Computed values

Formula  Space group  Theory  Absorption cross section per particle volume (C_abs/V) for a small sphere immersed in water, 400 to 700 nm [μm²/μm³]  Absorption cross section per particle volume (C_abs/V) for a small sphere immersed in water, 700 to 1350 nm [μm²/μm³]
Ta5Ru6Sn  P2/m, #10  DFT-r2SCAN  7.7  3.1